| compound | space group | case | theory | remark | electron affinity [eV] | expt. |
|---|---|---|---|---|---|---|
| YHOS | P21/m | (010) face, 3.9 Å thick layer | DFT (LDA) | - | 2.38 | - |
| HgZn3S3Se | R3m | (11-20) surface, 9.8 Å film | rev-vdW-DF2 | - | 4.48 | - |
| ordered Sc0.2In0.8N | Cm | (010) face, 5.3 Å thick layer | hybrid DFT (HSE06) | - | 3.76 | - |
| KNaPdSe2 | Cmc21 | (110) face, 7.1 Å thick layer | WC | - | 3.00 | - |
| digallium pentatelluride (Ga2Te5) | I4/m | (101) face, 10.3 Å thick layer | N12-SX | - | 3.88 | - |
| LuAgTe2 | P-421m | (100) surface, 3.4 Å film | WC | - | 4.11 | - |
| FrZnBi | - | film with its surfaces parallel to the (11-20) planes, ~9 Å thick, outermost Bi replaced by P | hybrid DFT (HSE06) | - | 2.09 | - |
| RhTeBr | - | V_{Te} (q = 0) in a sheet, 36-atom simulation cell | HISS | doubtful: the k-mesh, or the interpolation on it, may be too coarse | 5.78 | - |
| Al2O3 | P21/c | (001) surface, 10.1 Å film | hybrid DFT (HSE06) | - | 4.34 | Al2O3 (phase not stated): electron affinity = 1 eV |
| SrAg2Te2 | P-3m1 | (10-11) face, 14.2 Å thick layer | hybrid DFT (HSE06) | - | 2.84 | - |
| RbLi2F3 | I4/mmm | (100) face, 5.8 Å thick layer | DFT (r2SCAN) | - | 0.57 | - |
| BaLaNiRuO6 | I-4 | (100) face, 5.5 Å thick layer | DFT (r2SCAN) | doubtful: the run may have ended in a false, metastable or unconverged electronic or spin state | 4.04 | - |
| Bi2Sb2S3Se3 | - | isolated sheet | PBEsol+D3(BJ) | doubtful | 4.37 | - |
| SnGe2Se2Te | Cmc21 | (110) face, 11.4 Å thick layer | hybrid DFT (HSE06) | - | 3.47 | - |
| BaNb2O6 | C2/m | (010) surface, 7.8 Å film | DFT-PBEsol | - | 2.62 | - |
| Cs2Li3At5 | C2/m | (010) surface, 4.8 Å film | DFT (r2SCAN) | - | 1.95 | - |
| MnBiS2Cl | Pnma | (010) face, 7.7 Å thick layer | hybrid DFT (HSE06) | not the ground state | 3.52 | - |
| Ca4GeS5 | - | (100) film, about 9 Å thick (on the ordered crystal's own axes), with Cd for the outermost Ca | DFT-PBEsol | - | 3.88 | - |
| CuAlSeTe | Cc | (010) face, 12.2 Å thick layer | DFT-PBEsol | - | 4.40 | - |
| barium triselenide (BaSe3) | Cmcm | (001) face, 5.8 Å thick layer | DFT-PBEsol | - | 4.02 | - |
| ordered Cd0.8Zn0.2S | - | film with its surfaces parallel to the (010) planes, around 10 Å thick, {110} surface in the parent cubic setting, substitutional Te on the outermost S sites | hybrid DFT (HSE06) | - | 3.57 | - |
| Cs2AgCuBr6 | I4/mmm | (100) face, 3.7 Å thick layer | hybrid DFT (HSE06) | - | 5.51 | - |
| rhenium ditelluride (ReTe2) | - | V_{Te} (q = 0) (site 1 of 4) in a sheet, 36-atom simulation cell | DFT (LDA) | doubtful | 4.16 | - |
| LiCl | P42/mnm | (110) surface, 11.6 Å film | DFT (LDA) | - | 2.24 | - |